At the r2SCAN level, TiV6Mn2 [C2/m] shows an ε_2^inter(0.5 eV) of 82, an ε_2^inter(0.75 eV) of 52, an ε_2^inter(1 eV) of 38, an ε_2^inter(1.25 eV) of 37, an ε_2^inter(1.5 eV) of 33 and an ε_2^inter(2 eV) of 33.

According to r2SCAN, FeIr₁₂Mn₃ [P4/mmm] has a total magnetic moment per atom of 0.1 μB per atom.

At the r2SCAN level, La₂MgPd₃Zn₄ [P4̄m2] shows a ħω_p of 4.28 eV, an RMS Fermi velocity of 5.24 ×10⁵ m/s, a ρ_0λ product of 15.0 ×10⁻¹⁶ Ω m², a minimum plasma frequency of 2.98 eV, a largest intraband plasma frequency of 4.80 eV and a ρ × λ (best axis) of 12.1 ×10⁻¹⁶ Ω m².

At the r2SCAN level, Al₅BaNi₂ [Immm] shows a wavelength of the reflectance dip of 610 nm and a reflectivity at the bottom of the spectral dip of 46 %.